DFT results

## single Mo adatom on the Cu(100) surface alloy with 25 at.% Si in the outermost layer
PBEsol results
remark: not checked against measurements; the adatom is metastable, as it's lower once it enters or rearranges the surface; functionals disagree on its spin; the added element's arrangement is assumed
lowest hopping diffusion barrier: 1.053 eV
exchange diffusion barrier with a surface atom: 0.121 eV